Mg2Pd3 (C2/m) was studied in DFT (r2SCAN), where its B_0 equals 119 GPa.